Computed values

Sc4NbCo5 in P4/mmm, No. 123 by DFT (r2SCAN) → plasma frequency ωp 2.69 eV, RMS Fermi velocity 3.12 ×10⁵ m/s, ρλ 24.0 ×10⁻¹⁶ Ω m², minimum unscreened plasma frequency 1.36 eV, largest intraband plasma frequency 3.15 eV, product of bulk resistivity and mean free path (ρ0λ) along the optimal axis 17.6 ×10⁻¹⁶ Ω m²